Within DFT (r2SCAN), Co3 Ta1 [I4/mmm, tetragonal] is found to have a bulk modulus B of 268 GPa.
C3 Lu2 Mo2 [C2/m, monoclinic] (biaxial ε∥ = +0.75%, (001) plane) was studied in DFT (r2SCAN), where its density of states within about 0.2 eV of the Fermi energy equals 0.303 states/eV per atom, its strain energy equals 1.589 meV per atom and its average in-plane stress (tensile positive) equals 2.675 GPa.
Within DFT (PBEsol), ordered Y2Ga0.5Sc0.5N3 [C2/m, monoclinic] is found to have a formation energy from the elements of -1.53 eV atom⁻¹.
Ca1 Ge2 O5 [P-1, triclinic] was studied in DD-RSH-CAM, where its calculated Eg (direct) equals 6.363 eV.
Within MACE-MPA-0 (machine-learned potential), Al7 Nb2 Ni2 Ta1 [Cm, monoclinic] is found to have a bulk modulus B of 159 GPa.
Cr3 Ge2 V3 [R32, rhombohedral] was studied in RPA@r2SCAN, where its formation energy from the elements equals -0.32 eV atom⁻¹.
Within MACE-MPA-0 (machine-learned potential), Al2 B2 Fe3 [Cmmm, orthorhombic] is found to have a G_VRH of 118.1 GPa, a polycrystalline Young's modulus (Hill) of 289.7 GPa, a Voigt-Reuss-Hill Poisson ratio ν_VRH of 0.226, a vL (polycrystal) of 7.458 km/s, a S-wave velocity of the polycrystalline material of 4.437 km/s and a ΘD (elastic) of 687.9 K.
Within GW (G0W0 from r2SCAN), Cl12 Re1 Te2 [P-1, triclinic] (under uniaxial strain of +2.4% in the [001] direction, other dimensions fixed) is found to have a calculated bandgap of 2.63 eV.
V3GeN [Cmcm] (+1.2% biaxial strain in the (001) plane) was studied in DFT (r2SCAN), where its cell volume per atom equals 11.9 Å3/atom.
Ge2 Pb3 Sn1 [I-4m2, tetragonal] (biaxial ε∥ = -0.75%, (001) plane) was studied in hybrid DFT (HSE06), where its density of states within about 0.2 eV of the Fermi energy equals 0.185 states/eV per atom.
Ba4CaTe5 [R-3m] was studied in SevenNet-l3i5 (machine-learned potential), where its cell volume per atom equals 41.5 Å3/atom.
Within DFT (r2SCAN), Bi1 Hg1 P1 Sr2 [P21/m, monoclinic] is found to have a formation energy from the elements of -0.92 eV atom⁻¹.